Calculated properties

individual Si atom on the (10-10) surface of Ru by DFT (PBEsol) => nearest-neighbor Ru distance at the saddle point of the minimum-barrier hop 2.29 angstrom, saddle-point height over the outermost atom of the clean surface, lowest-energy hopping path 1.43 angstrom, Bader charge at the saddle point for the most favorable hop 0.41 e, abs(m_s) of the adatom from Hirshfeld partitioning, saddle point of the lowest-barrier hop 0.00 μ_B